[r2SCAN+rVV10] CaFeSbO5 (C2/c): maximum site-projected spin moment = 3.828 Bohr magnetons
[HISS] trigonal CsVMo2O8 (10-10) surface (No. 164), 9.8 Å film: maximum site-projected spin moment = 0.791 Bohr magnetons
[optPBE-vdW] rhombohedral MgCoO3 (0001) surface (No. 148), 13.5 Å film: maximum site-projected spin moment = 0.731 Bohr magnetons
[r2SCAN+rVV10] monoclinic FeTa2O6 (No. 12): maximum site-projected spin moment = 3.494 Bohr magnetons [experiment: FeTa2O6 (P42/mnm): ordered moment 4.08 μB (for Fe)]
[HISS] orthorhombic MnZn2N3 (100) surface (No. 36), 9.4 Å film (remark: not the ground state): maximum site-projected spin moment = 2.010 Bohr magnetons
[GAM] monoclinic RbTiSe2 (No. 15): maximum site-projected spin moment = 0.928 Bohr magnetons
[SOGGA] orthorhombic TiVO4 (010) surface (No. 44), 9.4 Å film: maximum site-projected spin moment = 1.086 Bohr magnetons
[HSE06] rhombohedral CoAlF6 (10-10) surface (No. 148), 7.2 Å film: maximum site-projected spin moment = 3.327 Bohr magnetons
[TASK] UO2Br (Cmcm), sheet, 2 layers: maximum site-projected spin moment = 1.176 Bohr magnetons
[mBEEF] orthorhombic LiMnPO4 (No. 63) (remark: not the ground state): maximum site-projected spin moment = 4.610 Bohr magnetons [experiment: LiMnPO4 (olivine, Pnma): ordered moment 5.2 μB (for Mn, neutron diffraction)]
[PBEsol] α-Fe2O3 (remark: doubtful: the run may have ended in a false, metastable or unconverged electronic or spin state): maximum site-projected spin moment = 0.893 Bohr magnetons [experiment: ordered moment 5 μB (α, corundum, for Fe)]
[r2SCAN] trigonal RbFeO6I (11-20) surface (No. 149), 5.0 Å film: maximum site-projected spin moment = 2.802 Bohr magnetons
[HSE06] V3CrSe8 (R-3m), Sb substituting for Se (next to 1 Cr and 2 V), 1 in 16: maximum site-projected spin moment = 2.997 Bohr magnetons
[PBEsol+SOC] Chevrel phase CeMo6Se8 (R-3), neutral Mo-on-Se antisite (3-fold site), 30-atom cell: maximum site-projected spin moment = 0.722 Bohr magnetons, maximum absolute local orbital moment = 0.603 Bohr magnetons
[optB88-vdW] LaFeAl2O6 (R3) (remark: not the ground state): maximum site-projected spin moment = 4.007 Bohr magnetons
[HSE06] tetragonal LiFeCl4 (100) surface (No. 82), 5.6 Å film: maximum site-projected spin moment = 3.860 Bohr magnetons
[LDA+U] double perovskite Sr2CrNbO6 (remark: not the ground state): maximum site-projected spin moment = 2.712 Bohr magnetons
[HSE06] monoclinic Ag2Cr2SiS6 (No. 12) (remark: not the ground state): maximum site-projected spin moment = 3.016 Bohr magnetons
[HSE06] tetragonal Ba3NiN2O (No. 123), P at the N position (P_N), 1 in 8 (remark: doubtful): maximum site-projected spin moment = 1.205 Bohr magnetons
[r2SCAN+D3(BJ)-ATM] rhombohedral LaAlO3 (No. 167), W at the Al position (W_Al), 1 in 8 (remark: doubtful: differences from other cells or methods may come from unequal k-meshes, smearings or other settings): maximum site-projected spin moment = 1.429 Bohr magnetons
[HSE06] monoclinic LaCu2F6 (010) surface (No. 12), 4.1 Å film: maximum site-projected spin moment = 0.435 Bohr magnetons
[HISS] CrAsTe (P213): maximum site-projected spin moment = 3.219 Bohr magnetons
[r2SCAN] monoclinic MgLa2RhO6 (010) surface (No. 14), 11.2 Å film: maximum site-projected spin moment = 0.549 Bohr magnetons, DOS within ~0.2 eV of EF = 0.215 states/eV per atom, electron spin polarization in an energy window around EF = -91.07 %
[optB88-vdW] FeCl4 (Cmmm): maximum site-projected spin moment = 2.587 Bohr magnetons
[EV93] Cu2ZrF8 (I422), (101) surface, 14.1 Å film: maximum site-projected spin moment = 0.741 Bohr magnetons
[HSE06] ilmenite NiTiO3 (No. 148), Mo at the Ni position (Mo_Ni), 1 in 8 (remark: not the ground state; doubtful: the result may have an error that comes from the set-up or the analysis): maximum site-projected spin moment = 1.896 Bohr magnetons
[r2SCAN+rVV10] cubic MnTiF6 (No. 225): maximum site-projected spin moment = 4.391 Bohr magnetons
[vdW-DF2] tetragonal In2CuMnS4 (No. 121), Zn at the In position (Zn_In), 1 in 8: maximum site-projected spin moment = 4.324 Bohr magnetons
[HSE06] CaVO3, thin (100)-oriented layer, about 8 Å thick, with S for the outermost O: maximum site-projected spin moment = 1.338 Bohr magnetons
[HSE06] CrSnO2 (P63/mmc), Cu substituting for Cr, 1 in 8 (remark: doubtful): maximum site-projected spin moment = 2.919 Bohr magnetons
[r2SCAN] triclinic CoSb2O3Br2 (No. 2) (remark: not the ground state): maximum site-projected spin moment = 2.569 Bohr magnetons
[PBEsol] Tl2MnSnTe4 (I-42m), (100) surface, 8.4 Å film (remark: not the ground state): maximum site-projected spin moment = 4.255 Bohr magnetons